LAK on r²SCAN geometries run on amorphous InGaZnO4 of low density (5.53 g/cm³), O atom (bonded to 1 In, 1 Ga and 1 Zn; 3.40 Å from the defect) at interstitial H (charge +1; as a hydroxyl; nearest metals Zn at 2.5 Å, In at 2.6 Å, Zn at 2.6 Å, Ga at 2.7 Å and Zn at 2.9 Å) (remark: such values missed their lab check; a learned potential made the glass; the structure isn't a minimum in HSE06; includes a lasting rearrangement of the glass) finished: C_Q (e²qQ/h) of ¹⁷O = 5.36 MHz
rev-vdW-DF2 run on (101) surface of α-cristobalite SiO2 with a single-silanol density of 4.9 nm⁻², ordered monolayer of the silanetriol C2H8O3Si (O-H* + R-Si(OH)3 → O-Si(OH)2R* + H2O, R = ethyl), 4.9 molecules/nm², 2 per cell (remark: not checked against measurements; the silanes aren't cross-linked) finished: reaction energy per molecule relative to the uncoated surface and gas-phase molecules (negative = favorable) = -0.80 eV, ΔE_rxn per unit area (vs uncoated surface + gas, negative if exothermic) = -3.9 eV/nm²